When tetragonal Ag₂HgGeS₄ (space group I-4, No. 82) is calculated with optB88-vdW (remark: doubtful: the gap is so narrow that the bands may be inverted), the hole mass (harmonic mean over directions) is 0.147 m_e.
We ran TASK on orthorhombic RbNa₂P (space group Pmmn, No. 59) (remark: doubtful) and found that its hole mass (harmonic mean over directions) is 1.587 m_e.
When monoclinic Pb₅Se₄Te (space group C2/m, No. 12) is calculated with r2SCAN+rVV10 (remark: doubtful), the hole mass (harmonic mean over directions) is 0.137 m_e.
When orthorhombic IrPS (space group Pmn2₁, No. 31) is calculated with PBEsol, the hole mass (harmonic mean over directions) is 0.402 m_e, the shear modulus (Hill average) is 115.6 GPa, the Young's modulus (Hill average) is 291.5 GPa, the Poisson's ratio (Hill average) is 0.261 and the longitudinal speed of sound in a polycrystal is 6.241 km/s.
When tetragonal Mg₂Pb₂SeTe₃ (space group P-4m2, No. 115) is calculated with r2SCAN+rVV10, the hole mass (harmonic mean over directions) is 0.920 m_e.
When MgPo (space group F-43m) is calculated with r²SCAN, the hole mass (harmonic mean over directions) is 0.299 m_e.
We ran LDA on orthorhombic Li₃SbSe₂S₂ (space group Fmm2, No. 42) (remark: doubtful) and found that its hole mass (harmonic mean over directions) is 0.631 m_e.
When rhombohedral BaCa₂I₆ (space group R-3m, No. 166) is calculated with r²SCAN, the hole mass (harmonic mean over directions) is 0.892 m_e.
When tetragonal TlNaS (space group P4/nmm, No. 129) is calculated with rSCAN (remark: doubtful), the hole mass (harmonic mean over directions) is 1.513 m_e.
When monoclinic In₂AlGaSbAs₃ (space group Cm, No. 8) is calculated with HSE06, the hole mass (harmonic mean over directions) is 0.106 m_e and the energy of mixing from In2Al2SbAs3 and In2Ga2SbAs3 in the Cm structure is 8.780 meV/atom.
We ran r2SCAN+D4 on orthorhombic NaAuS (space group Cmcm, No. 63) and found that its hole mass (harmonic mean over directions) is 0.796 m_e.
When rhombohedral CaMgSe₂ (space group R3m, No. 160) is calculated with LDA, the hole mass (harmonic mean over directions) is 0.351 m_e.
We ran r2SCAN+D3(BJ) on rhombohedral SrCdNBr (space group R-3m, No. 166) and found that its hole mass (harmonic mean over directions) is 0.743 m_e.
When tetragonal Mg₂SnGeAs₄ (space group I-4, No. 82) is calculated with PBEsol, the hole mass (harmonic mean over directions) is 0.133 m_e, the shear modulus (Hill average) is 23.06 GPa, the Young's modulus (Hill average) is 60.55 GPa, the highest zone-centre vibration of the computed cell is 292.4 cm⁻¹, the energy of mixing from MgGeAs2 and MgSnAs2 in the I-42d structure is 3.183 meV/atom and the Poisson's ratio (Hill average) is 0.313.
When rhombohedral BeCdZn₂S₄ (space group R3m, No. 160) is calculated with PBEsol, the hole mass (harmonic mean over directions) is 0.512 m_e, the shear modulus (Hill average) is 30.50 GPa, the Young's modulus (Hill average) is 80.61 GPa, the elastic constant C11 is 115.5 GPa and the elastic constant C12 is 50.67 GPa.
When ZnAlBSe4 (space group I-4) is calculated with r²SCAN, the hole mass (harmonic mean over directions) is 1.000 m_e.